DFT results

formula  symmetry  case  method  result
orthorhombic CuBSe₂  Pna2₁, orthorhombic  at 600 K  DFT (r2SCAN)  median MFP of heat-carrying phonons 69 nm; median heat-carrier speed 2.8 km/s; thermal-conductivity-weighted median phonon lifetime 20 ps
trigonal Ag₂Cr₂TiS₆  P-31m, trigonal  -  DFT (r2SCAN)  upper limit of the phonon spectrum 374 cm-1; highest zone-center longitudinal optical phonon frequency 364 cm-1; arithmetic mean of the phonon frequencies 202 cm-1; equivalent Debye temperature for the first phonon frequency moment 387 K; width of the widest forbidden frequency range between phonon bands 25 cm-1; vibrational zero-point energy 37.5 meV/atom
orthorhombic HgZn₂S₃  Fdd2, orthorhombic  free carriers (electrons)  r2SCAN + spin-orbit coupling  thermoelectric power at 600 K and a carrier density of 1e+18 cm⁻³ -350 μV K⁻¹; thermoelectric power at 600 K and a carrier density of 1e+19 cm⁻³ -168 μV K⁻¹; thermoelectric power at 600 K and a carrier density of 1e+20 cm⁻³ -54 μV K⁻¹
hexagonal ordered Sr₀.₅Ca₀.₅P  P-62m, hexagonal  at 300 K  r2SCAN+rVV10  κph ∥ a 5.5 W/(m K); κL along b 5.5 W/(m K); lattice thermal conductivity κl in the c direction 6.0 W/(m K)